crystal, space group, system, functional, remark, result
N₅Nb₂Ti₂V, No. 107, ε_biax = -1% in the (100) plane, PET-OMat-S (machine-learned potential), -, "energy relative to the unstrained cell 2.985 meV/atom; mean in-plane stress, positive in tension -4.715 GPa"
CuNiSe2, P3m1, -2% biaxial strain in the (0001) plane, PET-OMat-S (machine-learned potential), -, "energy relative to the unstrained cell 6.709 meV/atom; mean in-plane stress, positive in tension -2.779 GPa"
Ag₅CuSn₂, No. 25, uniaxial strain ∥ [100]: -1.5%, SevenNet-l3i5 (machine-learned potential), -, "energy relative to the unstrained cell 0.547 meV/atom; uniaxial stress, positive in tension -0.644 GPa"
AlGa₂In₂P₅, No. 8, ε_biax = -2% in the (010) plane, PET-OMat-S (machine-learned potential), -, "energy relative to the unstrained cell 8.430 meV/atom; mean in-plane stress, positive in tension -3.013 GPa"
In₂Pd₈Se, No. 123, "[100], [001] shear strain component = +6.75%", SevenNet-l3i5 (machine-learned potential), -, energy relative to the unstrained cell 11.49 meV/atom; shear stress 3.292 GPa
B1 InN, -, ε_biax = -2.25% in the (001) plane, DFT (LDA), -, "energy relative to the unstrained cell 14.26 meV/atom; mean in-plane stress, positive in tension -8.555 GPa"
4H-Ge, -, ε_biax = +2% in the (0001) plane, PET-OMat-S (machine-learned potential), -, "energy relative to the unstrained cell 7.833 meV/atom; mean in-plane stress, positive in tension 2.520 GPa"
FeMnNi, No. 42, uniaxial strain ∥ [100]: -1%, MEAM (force field), -, "energy relative to the unstrained cell 0.309 meV/atom; uniaxial stress, positive in tension -0.822 GPa"
Ni4B3, Pnma, +0.8% biaxial strain in the (010) plane, PET-OMAD-S (machine-learned potential), -, "energy relative to the unstrained cell 0.969 meV/atom; mean in-plane stress, positive in tension 2.232 GPa"
ferberite (FeWO4), P2/c, +1.5% shear strain between [100] and [010], MACE-MPA-0 (machine-learned potential), -, energy relative to the unstrained cell 0.229 meV/atom; shear stress 0.406 GPa
CoSiTi, No. 62, uniaxial strain ∥ [010]: -3%, DFT-PBE, -, "energy relative to the unstrained cell 7.608 meV/atom; uniaxial stress, positive in tension -5.705 GPa"
Ti4HfCN4, R3m, +1% uniaxial strain along [11-20], PET-MAD-S 1.6 (machine-learned potential), -, "energy relative to the unstrained cell 1.135 meV/atom; uniaxial stress, positive in tension 3.640 GPa"
hexagonal BaO₃Ti, No. 194, ε_biax = -2% in the (0001) plane, rigid-ion Morse (force field), -, "energy relative to the unstrained cell 11.11 meV/atom; mean in-plane stress, positive in tension -6.947 GPa"
ScInN2, C2/m, -2% biaxial strain in the (001) plane, DFT-PBEsol, doubtful, energy relative to the unstrained cell 12.95 meV/atom
AgAu₂InSn, No. 156, ε_biax = -1.2% in the (101̄0) plane, PET-OMat-S (machine-learned potential), -, "energy relative to the unstrained cell 0.175 meV/atom; mean in-plane stress, positive in tension -0.100 GPa"
GeSi3O8, P3, -0.8% uniaxial strain along [0001], MACE-MPA-0 (machine-learned potential), -, "energy relative to the unstrained cell 0.642 meV/atom; uniaxial stress, positive in tension -1.525 GPa"
rock-salt BrCs, No. 225, ε_biax = -1.5% in the (001) plane, PBEsol+D3(BJ), -, "energy relative to the unstrained cell 3.019 meV/atom; mean in-plane stress, positive in tension -0.798 GPa"
LN-type O₃TiZn, -, uniaxial strain ∥ [11̄00]: +0.5%, rigid-ion Morse (force field), -, "energy relative to the unstrained cell 0.223 meV/atom; uniaxial stress, positive in tension 1.423 GPa"
β-N₄Sn₃, -, ε_biax = +3% in the (0001) plane, r2SCAN+D3(BJ), -, "energy relative to the unstrained cell 21.87 meV/atom; mean in-plane stress, positive in tension 6.980 GPa"
MgZnAl4O8, F-43m, -2% uniaxial strain along [001], MACE-MPA-0 (machine-learned potential), -, "energy relative to the unstrained cell 2.055 meV/atom; uniaxial stress, positive in tension -3.305 GPa"
C₂NbSi, No. 156, uniaxial strain ∥ [112̄0]: -2%, PET-OMAD-S (machine-learned potential), -, "energy relative to the unstrained cell 4.221 meV/atom; uniaxial stress, positive in tension -5.539 GPa"
SiSn₇, No. 156, ε_biax = +1.5% in the (101̄0) plane, r2SCAN+D3(BJ)-ATM, -, "energy relative to the unstrained cell 4.563 meV/atom; mean in-plane stress, positive in tension 1.425 GPa"
GeO₈SiSn₂, No. 5, ε_biax = -1% in the (001) plane, MACE-MPA-0+D3(BJ) (machine-learned potential), -, "energy relative to the unstrained cell 0.206 meV/atom; mean in-plane stress, positive in tension -0.205 GPa"
Ba₂O₆SnTi, No. 123, ε_biax = -1.6% in the (100) plane, PET-MAD-S 1.6 (machine-learned potential), -, "energy relative to the unstrained cell 7.661 meV/atom; mean in-plane stress, positive in tension -5.859 GPa"